DFT results

Crystal  Symmetry  Functional  Remark  Energy relative to the composition-weighted average of Pd$_3$AgCu$_4$In$_4$ and Pd$_3$AgAu$_4$In$_4$ in their P3m1 forms [meV per atom]
Pd$_3$AgCu$_3$AuIn$_4$  P3m1, No. 156  r2SCAN  doubtful: the cell and its end members may not have kept one structure  -6.678